Simulation summary

[r2SCAN+rVV10] Nb6Pt3Cu2Ni (C2/m, monoclinic): formation energy = -0.37 eV/atom
[DFT-r2SCAN] Mg3MoP4 (Pmn2_1, orthorhombic): formation energy = -0.39 eV/atom
[DFT-PBEsol] In6AsP2Sb3 (C2/m, monoclinic): formation energy = -0.01 eV/atom
[DFT-PBEsol] AgGaAl5 (P4/mmm): formation energy = 0.05 eV/atom
[RPA@r2SCAN] Zn2SnSiN4 (I-4) (remark: doubtful: it includes the strain energy of another functional's geometry): formation energy = -0.48 eV/atom
[DFT-r2SCAN] Zn2HfO4 (Imma, orthorhombic): formation energy = -2.47 eV/atom
[DFT (LDA)] SrLaIr (Cmcm): formation energy = -0.41 eV/atom
[PET-MAD-S 1.6 (machine-learned potential)] MgIn2Te4 (P-42m): formation energy = -0.65 eV/atom
[vdW-DF-cx] Ti3TaAl2C2 (P3m1): formation energy = -0.74 eV/atom
[MS-PBEl] Nb2AgC (P6_3/mmc, hexagonal): formation energy = -0.28 eV/atom
[DFT-PBEsol] NbGeAs (P4/nmm): formation energy = -0.53 eV/atom
[DFT-PBEsol] Zr2SiSb3 (P-4m2, tetragonal): formation energy = -0.65 eV/atom
[DFT (LDA)] VCuAl2 (P4/mmm, tetragonal): formation energy = -0.27 eV/atom
[mBEEF] CdBe4Te5 (I-4m2) (remark: doubtful: it includes the strain energy of another functional's geometry): formation energy = -0.46 eV/atom
[DFT-PBEsol] HfTiTaSn (P4mm, tetragonal): formation energy = -0.27 eV/atom
[DFT (LDA)] K2MnCl4Br2 (I4/mmm, tetragonal): formation energy = -1.63 eV/atom
[AM05] CoRh2Pt (I-4m2) (remark: doubtful: it includes the strain energy of another functional's geometry): formation energy = 0.01 eV/atom
[SevenNet-l3i5+D3(BJ) (machine-learned potential)] Hf2SnS6 (C2/m, monoclinic): formation energy = -1.31 eV/atom
[DFT-r2SCAN] CdHg3TeSe3 (Cm, monoclinic): formation energy = -0.35 eV/atom
[PBEsol+D3] InGaAl2P4 (P-4m2, tetragonal): formation energy = -0.43 eV/atom
[rMS-RPBEl] CaAuP (P6_3/mmc, hexagonal): formation energy = -0.90 eV/atom
[r2SCAN+rVV10] Ba2CoGa (R3m, rhombohedral): formation energy = 0.00 eV/atom
[AM05] Pt2Ni4Al3Ge3 (I4/mmm, tetragonal): formation energy = -0.46 eV/atom
[SCAN] Na2SrSiO4 (I-42m): formation energy = -2.74 eV/atom
[DFT-PBEsol] Sc2InYN4 (Cmmm, orthorhombic): formation energy = -1.41 eV/atom
[DFT-HSE06] NbHfCN (R3m, rhombohedral): formation energy = -1.20 eV/atom
[DFT-HSE06] WSnPtS6 (Cm, monoclinic) (remark: doubtful: it includes the strain energy of another functional's geometry): formation energy = -0.36 eV/atom
[DFT (LDA)] LaYMn2Co2P4 (C222, orthorhombic): formation energy = -1.11 eV/atom
[TPSS] NaRhO2 (Fd-3m) (remark: doubtful: it includes the strain energy of another functional's geometry): formation energy = -1.16 eV/atom
[TPSS] Al5PAs2Sb2 (Imm2) (remark: doubtful: it includes the strain energy of another functional's geometry): formation energy = -0.33 eV/atom
[DFT (LDA)] InScGe2O7 (C2, monoclinic) (remark: doubtful: it includes the strain energy of another functional's geometry): formation energy = -2.38 eV/atom
[DFT-PBEsol] MnCo3Se4 (P-43m, cubic): formation energy = -0.28 eV/atom